Computed values

V2W3Si3C in P63/mcm, hexagonal by r²SCAN → modulus of rigidity (G) 143 GPa, Young's modulus E 359 GPa
Rb2ZnI4 in P21/m, monoclinic by r2SCAN+rVV10 → ρ 4.14 g/cm3, E_hull (compound itself excluded from the hull) 10 meV/atom, cohesive energy of the solid 2.58 eV per atom